According to r2SCAN+rVV10, the TaN(110)/single-layer MoSi2N4 junction has a unrelaxed work of separation of 1.08 J/m², a spacing of 2.48 Å, a work function of the contact of 4.22 eV and a change of vacuum level on adding the sheet of -0.766 eV. At the r2SCAN+rVV10 level, the rock-salt ThSe(100)/tetragonal YSi2(001) interface, coincidence cell 2 shows a work of separation of 1.31 J/m², a shortest distance across of 2.95 Å and a contact potential of -1.79 eV. At the r2SCAN+rVV10 level, MgGa2SnN4 (space group I-42m) shows a density of 5.63 g/cm³, an energy above competing phases of 44 meV/atom and a cohesive energy of 4.41 eV/atom. At the r2SCAN+rVV10 with HSE06 band edges level, monolayer GaS on CoSi2(110) (remark: this method failed a lab check: a barrier's change between two contacts, against spectra) shows an electron barrier of 0.690 eV and a hole barrier of 2.58 eV. At the r2SCAN+rVV10 level, the marcasite-type NiSb2(101)/tetragonal GeO2(100) interface (remark: this method failed a lab check: work of separation) shows a work of separation of 0.328 J/m². According to r2SCAN+rVV10, the bcc Cr(110)/orthorhombic LaYO3(100) interface (remark: this method failed a lab check: work of separation) has a work of separation of 2.09 J/m². According to r2SCAN+rVV10, Fm-3m HfN(100) on Pmmn Cu3Sn(001) has a work of separation of 1.88 J/m², a shortest distance across of 2.89 Å and a contact potential of -2.41 eV. According to r2SCAN+rVV10, the fcc Al(111)/orthorhombic Al2TiO5(011) interface has a shortest distance across of 1.83 Å and an interface dipole of 0.525 eV. At the r2SCAN+rVV10 with HSE06 band edges level, hexagonal AgCoO2(0001) with a rhombohedral Al2O3(0001) overlayer shows a valence offset (film less substrate) of -3.32 eV and a conduction offset (film less substrate) of 2.08 eV. At the a dielectric-dependent hybrid + spin-orbit coupling level, the AgNbO3–PbSnO3 heterointerface grown on KTa0.5Nb0.5O3(001) (remark: this method failed a lab check: barrier for electrons) shows an electron barrier from the first layer into the second of 0.619 eV. According to r2SCAN+rVV10 with HSE06 band edges, F-43m GaSb(110) on R-3 ZnPtF6(01-12) has a valence offset (film less substrate) of 3.24 eV and a conduction offset (film less substrate) of -0.413 eV. According to r2SCAN+rVV10, the fluorite CaF2(111)/rock-salt LuN(100) interface has a work of separation of 0.949 J/m², a shortest distance across of 2.29 Å and an interface dipole of -0.488 eV. At the r2SCAN level, the (112) surface plane of CuZrSiAs (space group #129) shows a work function of 4.41 eV. At the r2SCAN+rVV10 with HSE06 band edges level, trigonal BaMg2Sb2(0001) with a hexagonal CdS(0001)A overlayer shows a valence offset (film less substrate) of -1.31 eV and a conduction offset (film less substrate) of -0.281 eV. According to r2SCAN+rVV10 with HSE06 band edges, a hexagonal Ti2AlC(0001)/trigonal CaCd2P2(10-11) Schottky contact (remark: this method failed a lab check: a barrier's change between two metals on one substrate) has an electron barrier of 0.706 eV and a hole barrier of 0.912 eV. According to r2SCAN+rVV10, the perovskite CaSnO3(010)/cubic Si(110) interface has a work of separation of 2.38 J/m², a shortest distance across of 1.65 Å and an interface dipole of -0.884 eV.